Simulation summary

Ti3ZnO (Cmcm), neutral Ti vacancy (site 2 of 2), 30-atom cell
functional: LDA
density of states within about 0.4 eV of the Fermi energy: 0.803 states/eV per atom